Calculations on one impact of a neutral 25 eV Ar atom on clean Si(100)-p(2×2) (buckled dimers) + 10.2 Cl/nm² (incident along the normal, aimed at a point 0.1 Å from the highest Si atom, on a line that passes 1.85 Å from Cl 1.0 Å above the top and 0.10 Å from Si at the top, slab at 0 K, depths below the host's highest atom, negative above it) with r2SCAN molecular dynamics (remark: one trajectory, not a mean) yield a distance between the projectile and the closest atom at time 1.2 fs of 3.67 angstrom, a distance between the projectile and the closest atom at time 7.1 fs of 3.12 angstrom, a distance between the projectile and the closest atom at time 13.1 fs of 2.64 angstrom, a distance between the projectile and the closest atom at time 19.2 fs of 2.26 angstrom, a distance between the projectile and the closest atom at time 26.5 fs of 1.69 angstrom and a distance between the projectile and the closest atom at time 30.4 fs of 1.59 angstrom.
Calculations on one impact of a neutral 8 eV He atom on bare W(100) surface (0° off-normal, 0 K slab, initial line of flight 0.77 Å from W in the top layer and 1.23 Å from W at z = 1.5 Å, depth z positive into the slab from the outermost host atom) with r2SCAN molecular dynamics (remark: one trajectory, not a mean) yield a distance between the projectile and the closest atom at time 0.7 fs of 3.51 angstrom, a distance between the projectile and the closest atom at time 4 fs of 2.88 angstrom, a distance between the projectile and the closest atom at time 7.3 fs of 2.26 angstrom, a distance between the projectile and the closest atom at time 10.8 fs of 1.66 angstrom, a distance between the projectile and the closest atom at time 14.6 fs of 1.29 angstrom and a distance between the projectile and the closest atom at time 16 fs of 1.38 angstrom.